At the a mean-field microkinetic model on optB88-vdW//rev-vdW-DF2 (worse than guessing on published processes) level, the Rh(η4-C4H6)Cp/purge/HCOOH/purge sequence for thermal ALD of Rh on Rh(211) (doses: 10 Pa for 2 s then 100 Pa for 10 s, with 5 s purges) (remark: this model missed its lab check; every site acts as a step edge in the model; the precursor already loosens a ligand as it lands; the model has no sink for the precursor's carbon, so any that stays limits growth; self-limited growth, with solid C favoured) shows a net GPC (Rh, 300 °C) of 0.76 atoms/nm².